{"compound": "CsCl-type RhIn", "method": "PBEsol+DMFT", "calculated E_gap [eV]": 0.0}
{"compound": "orthorhombic LaSc₂Ga₄", "space_group": "Immm", "system": "(100)-oriented surface, 8.1-Å-thick slab", "method": "MACE-MPA-0 (machine-learned potential)", "surface energy [J/m^2]": 1.1}
{"compound": "rhombohedral Zn (zinc)", "space_group": "R3̄m", "system": "substitutional Cd atom (Cd_{Zn}) (site 1 of 2), doped with 3.7% cadmium", "method": "r²SCAN", "remark": "doubtful: the k-mesh, or the interpolation on it, may be too coarse", "a [Å]": 2.603, "cell parameter along the c axis [Å]": 22.93, "doped-site bond distance d_avg, averaged over the 12 nearest neighbours [Å]": 2.865, "volume change per atom [%]": 5.251}
{"compound": "trigonal Zr₂Ti₃NbN₆", "space_group": "P3m1", "system": "Hf atom occupying a Zr lattice site (Hf_{Zr}) (site 1 of 2), 1 out of 8", "method": "LDA", "remark": "doubtful: it includes the strain energy of another functional's geometry", "ΔE_sub [eV]": -0.1}